interstitial Sb in OSG (SiCOH) (a quarter of bridging linkages CH$_{2}$), defect charge +1, energetically preferred site of each cell, arithmetic mean over cells by r²SCAN (remark: the glass is a bond-switching model) => Bader charge of Sb 1.40 e, net spin magnetization 0 Bohr magnetons
rutile tin dioxide, vacancy–Sb complex (V$_{O}$–Sb$_{Sn}$), charge +1, atom: Sb with 5 O at 2.07 to 2.13 Å, part of the defect by r²SCAN (remark: the vacancy's electrons may be shared out unevenly) => net Bader charge on Sb in the ground state 2.12 e
one Sb atom on free-standing monolayer 1H-WSe2 with two Se vacancies, one in each face and as close as they can be, where it lands by r²SCAN+rVV10 => Bader charge of Sb 0.04 e, local magnetic moment on the Sb atom from Hirshfeld partitioning 0.23 Bohr magnetons, net spin magnetization 1 Bohr magnetons, closest Sb–W distance 2.76 Å
Sb/1T-TiS$_{2}$ monolayer with one upper-face S monovacancy (one Sb atom, no substrate), adatom arriving from the upper side, at its relaxed position by r²SCAN+rVV10 => Bader charge of Sb 0.56 e, local magnetic moment on the Sb atom from Hirshfeld partitioning 0.02 Bohr magnetons, net spin magnetization 2.98 Bohr magnetons, closest Sb–S distance 2.52 Å, closest Sb–Ti distance 2.80 Å
one Sb atom on free-standing monolayer h-BN with a 21.8° tilt boundary of pentagons and heptagons, with N-N bonds, where it lands from below by r²SCAN+rVV10 => Bader charge of Sb 1.13 e, local magnetic moment on the Sb atom from Hirshfeld partitioning 0.80 Bohr magnetons, net spin magnetization 1 Bohr magnetons, closest Sb–N distance 2.02 Å
Rh (rhodium) in Fm$\bar{3}$m, antimony replacing rhodium at the intrinsic stacking fault on the (111) plane by r²SCAN => Bader charge of Sb at the site nearest the fault plane 0.72 e, nearest-neighbour distance of Sb at the site closest to the fault plane 2.723 Å, Bader charge of Sb far from the fault 0.72 e, nearest-neighbor distance of Sb far from the fault 2.72 Å, relaxation volume far from the fault 5.5 Å^3
Sb adatom on free-standing 1H-MoSe$_{2}$ monolayer with a MoSe_3 vacancy cut from the upper face, one Mo removed with three of its Se neighbours, as adsorbed, bottom-side approach by r²SCAN+rVV10 => Bader charge of Sb 0.37 e, local magnetic moment on the Sb atom from Hirshfeld partitioning 0.08 Bohr magnetons, net spin magnetization 1 Bohr magnetons, closest Sb–Mo distance 2.71 Å, closest Sb–Se distance 2.76 Å
SiC in F-43m, Sb on Si's site at the coherent twin boundary on (111), a rotation twin, charge +1 by r²SCAN => Bader charge of Sb at the site nearest the fault plane 1.76 e, nearest-neighbour distance of Sb at the site closest to the fault plane 2.062 Å, Bader charge of Sb far from the fault 1.76 e, nearest-neighbor distance of Sb far from the fault 2.06 Å
hafnon (hafnium silicate), substitutional Sb on the Hf site, charge -1, atom: Sb with 8 O at 2.24 to 2.42 Å, part of the defect by r²SCAN => net Bader charge on Sb in the ground state 2.18 e
Sb_Ti substitutional defect in amorphous Ti$_{42}$C$_{17}$N$_{41}$, mean of the per-site values by r²SCAN (remark: a learned potential made the glass) => Bader charge of Sb 1.41 e, V$_{Bader}$(Sb) 15.5 Å^3, μ(Sb) 0.0 Bohr magnetons, d$_{NN}$ of Sb 2.06 Å
gaseous antimony trihydride (SbH3), Sb atom (bonded to 3 H), single molecule in vacuum by r²SCAN on r²SCAN+rVV10 geometries => Sb Bader charge (ground state) 0.92 e, Bader charge on core-ionised Sb, counting the hole's positive charge 1.24 e
Cu (copper) in Fm$\bar{3}$m, cleavage fracture on a (111) plane decorated with Sb_Cu substitutional defects, Γ_Sb = 4.52 nm⁻² (1 per 4 primitive 2D cells), cell charge q = 0, cut between atomic planes spaced by 2.06 Å, post-cleavage state with Sb on the geometry-optimized surface by r²SCAN => Bader charge on Sb 0.00 e, nearest Sb–Cu separation 2.651 Å, height of antimony relative to the outermost substrate atom 0.80 Å
extra antimony atom in fluorosilicate glass (SiOF) with F content of 7%, defect charge 0, energetically preferred site of each cell, arithmetic mean over cells by r²SCAN (remark: the glass is a bond-switching model) => Bader charge of Sb 0.12 e, net spin magnetization 3 Bohr magnetons